Computed values

HSE predicts that a C vacancy near the interface of SiO2 on the polar faces of 4H-SiC (model 3) (5.8 Å into the 4H-SiC from interface 2, the C face, (000-1), of 4H-SiC against SiO2, at a site bonded to 4 Si) (remark: one site in one model; a metastable level; this method missed its lab check; includes rebonding) has a vertical charge transition level (charge -1 to -2) above the valence-band maximum of 4H-SiC of 3.58 eV, an ionic relaxation energy in charge state -2 after a vertical transition from charge state -1 of 0.83 eV, a vertical charge transition level (charge -2 to -1) above the valence-band maximum of 4H-SiC of 2.17 eV, an ionic relaxation energy in charge state -1 after a vertical transition from charge state -2 of 0.58 eV and a configuration-coordinate difference ΔQ between the -1 and -2 charge states of 3.0 amu^½ Å.